Computed values

According to MACE-MPA-0 (machine-learned potential), a LaIrSi3(100) slab in I4mm, No. 107 (film 8.6 angstroms in thickness) has a γ_surf of 1.21 J/m².
At the PET-OMAD-S (machine-learned potential) level, a Nb2CN(110) slab in P4/mmm, No. 123 (film 4.4 angstroms in thickness) shows a γ_surf of 1.32 J/m².
According to GGA-PBE, the (11-20) surface of NiAg in P-6m2 (9.6 Å film) has a γ_surf of 0.95 J/m².
According to r²SCAN, the (11-20) surface of Ga2AlP2As in P3m1 (5.9 Å film) (remark: doubtful: it includes the strain energy of another functional's geometry) has a γ_surf of 0.93 J/m².
At the GGA-PBE level, the (001) surface plane of PtS2 (platinum disulfide) in Pa-3, No. 205 (film 8.7 angstroms in thickness) (remark: doubtful: it includes the strain energy of another functional's geometry) shows a γ_surf of -0.43 J/m².
At the GGA-PBEsol level, the (001) surface plane of RbSO2F (rubidium fluorosulfite) in P21/m, No. 11 (film 6.8 angstroms in thickness) shows a γ_surf of 0.07 J/m².
At the GGA-PBEsol level, a CrB-type calcium monosilicide(100) slab in Cmcm, No. 63 (film 6.7 angstroms in thickness) shows a γ_surf of 1.14 J/m².
At the PBE+D4 level, an alpha-cristobalite-like carbon dioxide(001) slab (film 7.0 angstroms in thickness) (remark: doubtful: it includes the strain energy of another functional's geometry) shows a γ_surf of -0.45 J/m².
At the MACE-MPA-0 (machine-learned potential) level, the (0001) surface of ZnAg3 in P63/mmc (4.6 Å film) shows a γ_surf of 0.67 J/m².
At the DFT-LDA level, an alpha-gallium oxide(0001) slab in R-3c, No. 167 (film 13.4 angstroms in thickness) (remark: doubtful: it includes the strain energy of another functional's geometry) shows a γ_surf of 1.26 J/m².
At the PBE+D3(BJ) level, a BaAu2(11-20) slab in P6/mmm, No. 191 (film 12.0 angstroms in thickness) (remark: doubtful: it includes the strain energy of another functional's geometry) shows a γ_surf of 0.89 J/m².
At the GGA-PBEsol level, a GaAl2(100) slab in C2/m, No. 12 (film 7.0 angstroms in thickness) shows a γ_surf of 0.71 J/m².
At the GGA-PBEsol level, a Ti2Ni2GeSi(100) slab in Pmn21, No. 31 (film 3.7 angstroms in thickness) shows a γ_surf of 2.26 J/m².
At the r²SCAN+rVV10 level, the (10-10) surface of hcp Tc in P63/mmc (11.8 Å film) (remark: doubtful: it includes the strain energy of another functional's geometry) shows a γ_surf of 3.03 J/m².
According to RPBE, a CoCu2(001) slab in I4/mmm, No. 139 (film 5.6 angstroms in thickness) (remark: doubtful: it includes the strain energy of another functional's geometry) has a γ_surf of 1.28 J/m².
According to DFT-LDA, the (11-20) surface of AlCu in R-3m (6.9 Å film) (remark: doubtful: it includes the strain energy of another functional's geometry) has a γ_surf of 1.39 J/m².